First-principles data

* Y$_2$NiGeO$_6$ [P2$_1$/c, No. 14]: r2SCAN+U B$_0$ 193 GPa
* NdPt$_2$B [P6$_2$22, No. 180]: r2SCAN B$_0$ 154 GPa
* CuMnTeS [R3m]: r2SCAN B$_0$ 59 GPa
* titanium(IV) carbonate [P2$_1$/c, No. 14]: r2SCAN B$_0$ 37 GPa